Within HSE06-D3(BJ)//r2SCAN+rVV10, the reaction AsH3(g) → AsH2* + H* (dissociative adsorption) at two neighbouring atoms of a step's edge (bare Si and bare Si) on otherwise hydrogen-covered silicon (001)-(2×1) surface with SB steps in the nonrebonded configuration (lateral cell area of 4.73 nm²) (remark: r2SCAN+rVV10 missed its lab check on barriers; a spin crossing wasn't calculated) is found to have an activation barrier from the adsorbed state of 0.07 eV, an E_TS relative to separated reactants of -0.84 eV and a reverse activation energy of 1.91 eV.
The reaction O-H* + GeH4 → O-GeH3* + H2 on SiOCH model surface of methylated a-SiO₂ (2.8 Si-CH₃/nm², 1.4 OH/nm²) (slab cell with a surface area of 1.45 nm²) was studied in rev-vdW-DF2//r2SCAN+rVV10 (remark: r2SCAN+rVV10 missed its lab check on barriers; one patch of a glass that a learned potential made; the slab may have a lower form), where its E_a from the adsorbed state equals 1.95 eV and its E_TS relative to the separated reactants equals 1.66 eV.